Calculated properties

- W3Zr3C5 (Cm), (001) biaxial strain, ε = +2%: vdW-DF-cx D(E) averaged from about 0.4 eV below to about 0.4 eV above EF 0.391 states/eV per atom
- BiCu2Ba2As (P-6m2), at p = 1.5 GPa: LDA D(E) averaged from about 0.4 eV below to about 0.4 eV above EF 0.235 states/eV per atom
- Al8PtCuGd2Ge4 (C2/m): PBEsol D(E) averaged from about 0.4 eV below to about 0.4 eV above EF 0.440 states/eV per atom, degree of spin polarisation around EF -50.81 %, largest local magnetic moment (spin contribution) 6.962 μ_B
- AgCu2Co3Sb6 (R-3): r²SCAN+rVV10 D(E) averaged from about 0.4 eV below to about 0.4 eV above EF 0.577 states/eV per atom
- Ni4Nb2TaHfSi8 (I4mm), ferromagnetically ordered: optB88-vdW D(E) averaged from about 0.4 eV below to about 0.4 eV above EF 0.581 states/eV per atom, largest local magnetic moment (spin contribution) 0.000 μ_B
- ZrWN2 (P-6): PBEsol D(E) averaged from about 0.4 eV below to about 0.4 eV above EF 0.165 states/eV per atom
- Pd2AgCu3 (Fddd): AM05 D(E) averaged from about 0.4 eV below to about 0.4 eV above EF 0.383 states/eV per atom
- Mn7CoB4 (Amm2), at the lattice parameters of CoNi7B4: PBEsol (remark: doubtful) D(E) averaged from about 0.4 eV below to about 0.4 eV above EF 1.020 states/eV per atom, degree of spin polarisation around EF 15.69 %, largest local magnetic moment (spin contribution) 1.080 μ_B
- ordered Sr0.5Ca0.5NbO3 (Pmn21): r2SCAN D(E) averaged from about 0.4 eV below to about 0.4 eV above EF 0.299 states/eV per atom
- GaNi9Sc2 (P4/mmm): r2SCAN D(E) averaged from about 0.4 eV below to about 0.4 eV above EF 0.613 states/eV per atom, degree of spin polarisation around EF -54.74 %, largest local magnetic moment (spin contribution) 0.417 μ_B
- Pt6Co5 (Immm): LDA (VWN) D(E) averaged from about 0.4 eV below to about 0.4 eV above EF 1.323 states/eV per atom, degree of spin polarisation around EF -43.76 %, largest local magnetic moment (spin contribution) 1.913 μ_B
- La18Ir3CoNi2 (P-1): PBEsol D(E) averaged from about 0.4 eV below to about 0.4 eV above EF 1.253 states/eV per atom